| Formula | Space group | Theory | Remark | Mixing energy relative to Fe3Ga and Ni3Ga in the Pm-3m structure [meV per atom] |
|---|---|---|---|---|
| FeNi5Ga2 | #139 | PET-OMat-S (machine-learned potential) | doubtful: the cell and its end members may not have kept one structure | 21.64 |